HSE06-D3(BJ)//r2SCAN+rVV10 with a ωB97M-V cluster correction predicts that the etch step (*Si)2(*SiH)SiH + CF2(g) → (*Si)2SiH-CF2-*SiH (CF2 inserting into the Si-Si dimer bond) on (2×1)-reconstructed Si(100) carrying one H on every dimer atom (1.18 nm² surface cell) (remark: not checked against measurements) has an adsorption energy before reaction (negative if bound) of -0.15 eV and a reaction energy (from the separated reactants to the product) of -2.35 eV.